Crystal  Space group  Case  Theory  Result
triclinic Cu5Bi2B4O14  No. 2  -  r2SCAN+U  computed lowest direct bandgap 2.20 eV
cubic ZnMg3S4  No. 215  -  HSE06  computed lowest direct bandgap 4.10 eV
orthorhombic VZn2O4  No. 74  -  r2SCAN+rVV10  computed lowest direct bandgap 0.77 eV
orthorhombic GaCa2PS5  No. 62  nonmagnetic calculation  r2SCAN+rVV10  computed lowest direct bandgap 2.51 eV
Be(OH)2  P212121  -  HSE06  computed lowest direct bandgap 7.54 eV
tetragonal HgNa2GeSe4  No. 121  -  HSE06  computed lowest direct bandgap 1.99 eV
Bi2Al4O9  Pbam  -  HSE06  computed lowest direct bandgap 4.10 eV
BaCd2Cl6  P-31m  -  HSE06  computed lowest direct bandgap 5.57 eV
cubic ZrCa6Se8  No. 225  -  r2SCAN+rVV10  computed lowest direct bandgap 1.99 eV
monoclinic AgLi2F5  No. 12  -  HSE06  computed lowest direct bandgap 1.70 eV
monoclinic YLa3O6  No. 8  -  HSE06  computed lowest direct bandgap 5.06 eV; computed Eg^SOC 4.85 eV
tetragonal SnTi2O6  No. 136  -  HSE06  computed lowest direct bandgap 3.27 eV